Computed values

[GGA-PBEsol] NbSi (Cmmm): lowest optical phonon frequency at Γ (imaginary shown as negative) = -75.11 cm⁻¹
[AM05] Ge3Si (P-3m1): heat of formation = 0.02 eV per atom
[rSCAN] SiC (P63/mmc): average DOS within approximately ±0.2 eV of the Fermi level = 0.094 states/eV per atom
[GGA-PBEsol] PdNiSi4 (R-3m), at 2.5 GPa: average DOS within approximately ±0.2 eV of the Fermi level = 0.336 states/eV per atom
[GGA-PBEsol] BaSrPd4Sb4 (C2/m): average DOS within approximately ±0.2 eV of the Fermi level = 0.454 states/eV per atom
[PBE+rVV10L] MoReS4, two-dimensional structure, uniaxial ΔL/L0 = +0.8% along the in-plane direction orthogonal to a shortest lattice vector: E_vac − EF = 4.51 eV
[HSEsol] MoSSe, two-dimensional structure (remark: doubtful): CBM depth below vacuum = 4.41 eV
[SevenNet-0 (machine-learned potential)] CeOSe (F-43m): V/N = 20.6 A^3/atom
[revPBE+D3(BJ)] Cd2SeTe (R3m), biaxially strained by +2% in the (0001) plane: V/N = 31.8 A^3/atom
[LDA] MgHgSe2 (P-4m2): compression modulus = 56 GPa
[SevenNet-l3i5 (machine-learned potential)] Al3CuNi (P-3m1): arithmetic mean of the Voigt and Reuss shear moduli = 49.09 GPa, Young's modulus (Voigt–Reuss–Hill average) = 130.7 GPa, elastic stiffness c11 = 198.7 GPa, elastic stiffness c12 = 106.0 GPa, elastic stiffness c13 = 80.21 GPa, elastic stiffness c33 = 235.6 GPa
[LDA] RhSr2O4 (I4/mmm): average DOS within approximately ±0.2 eV of the Fermi level = 0.696 states/eV per atom, maximum local spin moment = 0.000 μ_B, degree of spin polarisation around EF = -6.01 %
[PBE+D3(BJ)] SnMgO2 (P4/nmm): unit cell dimension a = 3.879 Å, c-axis length = 7.683 Å, crystallographic density Dx = 5.028 g cm⁻³, nearest-neighbor distance averaged over all atoms = 2.061 Å
[GGA-PBEsol] B-V2O5 (remark: doubtful: it includes the strain energy of another functional's geometry): heat of formation = -2.31 eV per atom; vs measured: V2O5 (Pmmn): formation enthalpy -370.6 kcal/mol (298.15 K)
[LDA] GeSb2S4 (R3m) (remark: doubtful: the reference from which the result counts may be unsound): heat of formation = -0.29 eV per atom
[r²SCAN] Ni5Pt4Fe2Mn (P4mm): average DOS within approximately ±0.4 eV of the Fermi level = 0.559 states/eV per atom, degree of spin polarisation around EF = -40.78 %, maximum local spin moment = 3.795 μ_B